First-principles data

- NbSSe in R3m, rhombohedral: optB88-vdW density of states within about 0.2 eV of the Fermi level 0.967 states/eV per atom, mean Fermi velocity 2.073 10⁵ m/s, shear modulus (Hill average) 25.03 GPa, Young's modulus (Hill average) 63.98 GPa, elastic constant C11 154.5 GPa, elastic constant C12 53.19 GPa